Calculated properties

According to rev-vdW-DF2//r²SCAN+rVV10, the reaction [CHO2]* + Ru(tmm)(CO)3 → [CHO2]Ru(tmm)(CO)2* + CO (Ru(tmm)(CO)3 = tricarbonyl(trimethylenemethane)ruthenium) at a full inhibitor layer of HCOOH (bound by HCOOH + OH* → CHO2* + H2O; 4.1 per nm²), less one molecule per cell, on amorphous SiO2 surface bearing 4.1 OH groups per nm² (supercell area of 1.45 nm²) (remark: not checked against measurements; one patch of a glass that a learned potential made; the slab has a lower form) has a reaction energy to the adsorbed products, relative to the separated reactants of 0.81 eV and a ΔE_rxn (separated reactants → separated products) of 0.95 eV.
According to r²SCAN+rVV10//rev-vdW-DF2, decomposition of adsorbed NH2NH to adsorbed NH2 and adsorbed NH on N/Ti-terminated TiN(100) (remark: not checked against measurements) has a reaction energy at infinite separation of the adsorbed species of -0.89 eV.
At the rev-vdW-DF2 on r²SCAN+rVV10 geometries level, the reaction Ti-O + H2O → Ti-OH + H-O of one molecule with one Ti-O bond in amorphous SrTiO3 (at one 1.96 Å bond picked for a low product, with the attacked Ti bonded to 5 O, and the leaving O to 2 Ti and 1 Sr at angles of 103° and 121° to the bond) (remark: the same calculation in r2SCAN+rVV10 missed its lab check on reaction energies; a learned potential made the glass; other bonds change too; the search is unsure in glasses with a metal; the attacked bond doesn't fully break) shows an energy of reaction from the separated gas molecule and glass, negative when energetically favored of -1.15 eV.
According to optB88-vdW//rev-vdW-DF2, AlH2Cl(ads) → AlH2(ads) + Cl(ads) on the Ru(0001) surface (remark: this method puts whole depositions too far uphill) has a reaction energy at infinite separation of the adsorbed species of 0.33 eV.
According to r²SCAN+rVV10//rev-vdW-DF2, CHNH2(ads) → CHNH(ads) + H(ads) on the Mo(321) surface (remark: not checked against measurements) has a reaction energy at infinite separation of the adsorbed species of -1.26 eV.
According to HSE06-D3(BJ)//r²SCAN+rVV10, the reaction Ru(EtCp)* + H2 → RuH* + EtCpH on amorphous TiO2 with 4.1 OH per nm², carrying the product of O-H* + Ru(EtCp)2 → O-Ru(EtCp)* + EtCpH (1.46 nm² cell) (remark: not checked against measurements; one patch of a glass that a learned potential made; other bonds change too) has a reaction energy to the adsorbed products, relative to the separated reactants of -0.35 eV, a ΔE_rxn (separated reactants → separated products) of 2.46 eV and a reaction energy for desorption of the gaseous product of 2.81 eV.
At the RPBE//rev-vdW-DF2 level, the reaction WBr5* + Si* → WBr4* + SiBr* on W(110) (remark: this method puts whole depositions too far uphill) shows a reaction energy at infinite separation of the adsorbed species of -0.50 eV.
According to rev-vdW-DF2, the decomposition of adsorbed COOH to adsorbed CO2 and adsorbed H on the nitrogen-terminated (10-11) face of ε-TaN (remark: not checked against measurements) has a reaction energy at infinite separation of the adsorbed species of -1.15 eV.